Calculated properties

TaNiRuPt (Pmmm) | r2SCAN | interband ε2 (3 eV) 27 | interband ε2 (5 eV) 9.3
Y7Rh20B14 (Fmmm) | r2SCAN | calculated band gap 0.00 eV